Simulation summary

HISS+SOC run on K2SrSnTe4 (I-42m), -1.5% uniaxial strain along [100] finished: calculated lowest direct bandgap = 1.862 eV
HSE12 run on ScGa2Al2N5 (R3m), -0.5% biaxial strain in the (0001) plane finished: calculated lowest direct bandgap = 4.270 eV, E(ε) − E(0) = 0.794 meV atom⁻¹, average of the two in-plane principal stresses (tension taken as positive) = -2.229 GPa
DFT-LDA run on HRbS (P2₁/m, No. 11), on the lattice of KHS finished: calculated lowest direct bandgap = 2.912 eV
HSE06 hybrid DFT run on RbSe (P-6m2) finished: calculated lowest direct bandgap = 2.216 eV